First-principles data

Formula  System  Theory  Remark  Result
m-hafnium(IV) oxide  Ca–S complex (Ca_Hf–S_O), charge +4, at a 3-fold site of O, C1 symmetry, local vibrational mode: the 3rd highest of 3  HSE06 at r²SCAN's lattice  its lab check passed, but had no case like this; the structure may be metastable in r2SCAN; may lie within the host's longitudinal optical band  harmonic wavenumber 911 cm-1
α-cristobalite SiO2(101) with 4.9 single silanols per nm²  Sb atom (in C4H11N2Sb; bonded to 2 N, and to O of the surface) of the adsorbed product of the step O-Sb(NMe2)2* + H → O-Sb(NMe2)(NMeCH2)* + H2 (earlier: Sb(NMe2)3 binds at O-H and loses NMe2 as HNMe2), coverage 0.61 per nm²  PBEsol ΔSCF on r²SCAN+rVV10 geometries  not checked against measurements; the product may have lower forms; less sure, as electrons probably drifted into a level that the hole pulls down  core-level Sb 3d5/2 binding-energy shift (relative to Sb bonded to 3 N in gaseous Sb(NMe2)3) 0.94 eV